Crystal	Space group	Case	Theory	Ionisation energy [eV]
Sr3Pt2O6(001)	C2/c	O termination above SrPt, from the bulk band edges	DFT (r2SCAN)	4.0
Se2O5(10-1)	P2_1/c	a half layer of O termination above O, O, SeO, a half layer of O and Se, from the bulk band edges	hybrid DFT (HSE06)	9.5
θ-Al2O3(001)	C2/m	O termination above Al, from the bulk band edges	DFT (r2SCAN)	8.4
AsSe2(310)	C2/m	Se termination above Se and As, from the bulk band edges	hybrid DFT (HSE06)	5.4
spinel MgRh2O4(100)	-	a half layer of Mg termination above 2 O, from the bulk band edges	hybrid DFT (HSE06)	5.3
CrGeSbO6	P42nm	(100) surface, ending in 3 O over CrGeSb, from the bulk band edges	r2SCAN+U	7.9
hafnon (HfSiO4)	-	(110) facet, 2 O termination above HfSi, from the bulk band edges	hybrid DFT (HSE06)	9.4
C4H14Br4N2Pb(-111)	P-1	Br termination above HBr, 4 H, H2Br, H, C, HBr, N and C2NH3, from the bulk band edges	r2SCAN+rVV10	6.1
La3Ta2N5Se2(101)	I4/mmm	a half layer of La termination above N, from the bulk band edges	hybrid DFT (HSE06)	3.9
BaWO4-II(100)	-	O termination above 2 O, from the bulk band edges	DFT (r2SCAN)	6.6
Gd2Mo2O7(100)	I4_1/a	a half layer of O termination above a half layer of GdMo, a half layer of O and GdMoO3, from the bulk band edges	hybrid DFT (HSE06)	4.0
CuGaAl4Se8(101)	P-42m	2 Se termination above 2 Al, from the bulk band edges	hybrid DFT (HSE06)	6.1
VWO4	I41md	(110) surface, ending in 2 O over VW, from the bulk band edges	r2SCAN+U	5.6
Sr2CaBi2(10-10)	P-3m1	a half layer of Ca termination above SrBi, from the bulk band edges	r2SCAN+rVV10	2.7
Ga2TeSe2(110)	I4_1md	a half layer of Se termination above Ga, from the bulk band edges	hybrid DFT (HSE06)	5.9
Ba2MgMoO6	Fm-3m	(100) surface, ending in MgMoO4 over O, from the bulk band edges	DFT (r2SCAN)	6.6
MgAl4O7(100)	C2/c	O termination above Al, from the bulk band edges	hybrid DFT (HSE06)	8.7
Ag2Al2SeS3(110)	C2	Ag termination above S and Ag, from the bulk band edges	DFT (r2SCAN)	6.0
KSn2Br5(001)	I4/mcm	a half layer of K termination above 2 Br, from the bulk band edges	r2SCAN+rVV10	5.3
Sr2ZnAsN(001)	P2_1/m	Sr termination above As, from the bulk band edges	DFT (r2SCAN)	2.3
SnB5O7F3(010)	Cmc2_1	2 F termination above F, from the bulk band edges	hybrid DFT (HSE06)	8.5
Ag2GaAlS4(101)	I-4	S termination above Ga, from the bulk band edges	DFT (r2SCAN)	6.3
C6H5Br3Se(010)	C2/c	2 H termination above 2 H, 4 C, C2H2, C2H2 and 4 C, from the bulk band edges	hybrid DFT (HSE06)	5.6
LaTiF7	P21/c	(10-1) surface, ending in La over 2 F, from the bulk band edges	DFT (r2SCAN)	9.6